{"compound": "rhombohedral In₂SiS", "space_group": "R3̄m, No. 166", "method": "HSE06", "lowest q = 0 optical phonon frequency ν_opt (minus sign if imaginary) [cm-1]": 63.27}
{"compound": "tetragonal ZnLa₂Ca", "space_group": "P4/mmm, No. 123", "system": "-1.6% biaxial strain in the (100) plane", "method": "r2SCAN", "lowest q = 0 optical phonon frequency ν_opt (minus sign if imaginary) [cm-1]": 71.90}
{"compound": "tetragonal Na₂GeMoN₄", "space_group": "I4̄, No. 82", "method": "PBEsol", "lowest q = 0 optical phonon frequency ν_opt (minus sign if imaginary) [cm-1]": 127.4}
{"compound": "hexagonal Mn₂N (dimanganese nitride)", "space_group": "P6₃/mmc, No. 194", "system": "+3.6% biaxial strain in the (0001) plane, other dimensions held", "method": "HSE12s", "lowest q = 0 optical phonon frequency ν_opt (minus sign if imaginary) [cm-1]": 115.3}
{"compound": "hexagonal Ag₄PdSr", "space_group": "P6̄m2, No. 187", "method": "PBEsol", "lowest q = 0 optical phonon frequency ν_opt (minus sign if imaginary) [cm-1]": 57.88, "phonon-limited in-plane resistivity ρab at 300 K [micro-ohm cm]": 7.247, "c-axis ρe-ph at 300 K [micro-ohm cm]": 5.705, "EPC constant λ": 0.169, "electron mean free path at 300 K [nm]": 24.39}
{"compound": "Ru2O3", "space_group": "Immm", "method": "HSE06", "lowest q = 0 optical phonon frequency ν_opt (minus sign if imaginary) [cm-1]": -292.1}
{"compound": "H", "space_group": "Pa-3", "system": "at 2 GPa", "method": "r²SCAN+D3(BJ)", "remark": "doubtful: two programs disagree under rVV10", "lowest q = 0 optical phonon frequency ν_opt (minus sign if imaginary) [cm-1]": 136.6}
{"compound": "trigonal In₂PAs", "space_group": "P3m1, No. 156", "system": "-1.2% biaxial strain in the (0001) plane", "method": "r2SCAN", "lowest q = 0 optical phonon frequency ν_opt (minus sign if imaginary) [cm-1]": 37.75}
{"compound": "beta-NaFeO2-type zinc germanium nitride", "system": "+2.25% biaxial strain in the (001) plane, other dimensions held", "experimental value": "ZnGeN2 (Pna21): refractive index = 2.34 (film, at 632.8 nm, in the basal plane, TM guided mode, assumed to be n_y)", "method": "r2SCAN", "lowest q = 0 optical phonon frequency ν_opt (minus sign if imaginary) [cm-1]": 129.8, "average high-frequency dielectric constant": 5.693, "n_avg (long-wavelength limit, mean over directions)": 2.386}
{"compound": "Pb8SSe6Te", "space_group": "Cmmm", "method": "PBEsol", "lowest q = 0 optical phonon frequency ν_opt (minus sign if imaginary) [cm-1]": 26.98, "κl,avg (300 K) [W/mK]": 1.519, "lattice thermal conductivity (κxx + κyy + κzz)/3 at 300 K with one isotope per element [W/mK]": 1.523}
{"compound": "TaCrSiC3", "space_group": "P3m1", "method": "HISS", "lowest q = 0 optical phonon frequency ν_opt (minus sign if imaginary) [cm-1]": 87.37}
{"compound": "tetragonal RhRuSrAs₂", "space_group": "I4̄m2, No. 119", "method": "PET-MAD-S 1.6 (machine-learned potential)", "lowest q = 0 optical phonon frequency ν_opt (minus sign if imaginary) [cm-1]": 86.94}
{"compound": "rhombohedral TiHfMg₂O₆", "space_group": "R3, No. 146", "system": "+1.5% uniaxial strain along [0001]", "method": "PBEsol", "lowest q = 0 optical phonon frequency ν_opt (minus sign if imaginary) [cm-1]": 184.5, "average high-frequency dielectric constant": 4.720, "n_avg (long-wavelength limit, mean over directions)": 2.172, "birefringence (ne − no)": -0.040}
{"compound": "monoclinic SnZrTiS₆", "space_group": "Cm, No. 8", "system": "-1.6% biaxial strain in the (001) plane", "method": "rVV10", "lowest q = 0 optical phonon frequency ν_opt (minus sign if imaginary) [cm-1]": -42.04}
{"compound": "orthorhombic CdCaSrAsSb", "space_group": "Cmc2₁, No. 36", "system": "+2% uniaxial strain along [100], other dimensions held", "method": "MACE-MPA-0 (machine-learned potential)", "lowest q = 0 optical phonon frequency ν_opt (minus sign if imaginary) [cm-1]": 43.03}
{"compound": "monoclinic Zn₂Cd₂STe₂Se", "space_group": "Pm, No. 6", "method": "BEEF-vdW", "lowest q = 0 optical phonon frequency ν_opt (minus sign if imaginary) [cm-1]": 18.15}
{"compound": "W4Pt", "space_group": "R-3m", "method": "PET-MAD-S 1.6 (machine-learned potential)", "lowest q = 0 optical phonon frequency ν_opt (minus sign if imaginary) [cm-1]": 103.2}
{"compound": "rhombohedral MoPbF₆", "space_group": "R3̄, No. 148", "method": "HSE06", "lowest q = 0 optical phonon frequency ν_opt (minus sign if imaginary) [cm-1]": 35.02}
{"compound": "orthorhombic MoS₃ (molybdenum trisulfide)", "space_group": "Imma, No. 74", "system": "+1% biaxial strain in the (001) plane", "method": "HSE06", "lowest q = 0 optical phonon frequency ν_opt (minus sign if imaginary) [cm-1]": -274.5}
{"compound": "trigonal Sn₆SiC", "space_group": "P3m1, No. 156", "method": "r2SCAN", "lowest q = 0 optical phonon frequency ν_opt (minus sign if imaginary) [cm-1]": 28.75}
{"compound": "orthorhombic K₂RbH₃", "space_group": "Immm, No. 71", "method": "PBEsol", "lowest q = 0 optical phonon frequency ν_opt (minus sign if imaginary) [cm-1]": -274.7}
{"compound": "TiFe2Co2Au", "space_group": "Imm2", "system": "+2% biaxial strain in the (001) plane", "method": "r2SCAN", "remark": "doubtful", "lowest q = 0 optical phonon frequency ν_opt (minus sign if imaginary) [cm-1]": 106.4}
{"compound": "trigonal InHgCsBr₆", "space_group": "P312, No. 149", "system": "on the lattice of CsHgInCl6", "method": "r2SCAN", "lowest q = 0 optical phonon frequency ν_opt (minus sign if imaginary) [cm-1]": 21.27, "average high-frequency dielectric constant": 3.424, "n_avg (long-wavelength limit, mean over directions)": 1.850, "birefringence (ne − no)": -0.143}
{"compound": "half-Heusler BiCoHf", "method": "PBEsol", "lowest q = 0 optical phonon frequency ν_opt (minus sign if imaginary) [cm-1]": 151.1, "average high-frequency dielectric constant": 19.83, "κl,avg (300 K) [W/mK]": 20.16, "lattice thermal conductivity (κxx + κyy + κzz)/3 at 300 K with one isotope per element [W/mK]": 20.25, "n_avg (long-wavelength limit, mean over directions)": 4.453, "birefringence (ne − no)": 0.000}